Simulation summary

Task: estimate the HSE06 on r2SCAN geometries result for an O atom (bonded to 2 Ga and 1 Zn; 3.34 Å from the defect) at interstitial H (charge -1; as H on metal; nearest metals Zn at 1.6 Å, Zn at 1.7 Å, Ga at 3.7 Å, In at 3.8 Å and Zn at 3.9 Å) in low-density non-crystalline InGaZnO4 (mass density 4.75 g/cm³) (remark: such values missed their lab check; a learned potential made the glass; usually not the lowest form at this charge; includes a lasting rearrangement of the glass).
Answer: ¹⁷O quadrupole coupling C_Q (eQV_zz/h) 5.48 MHz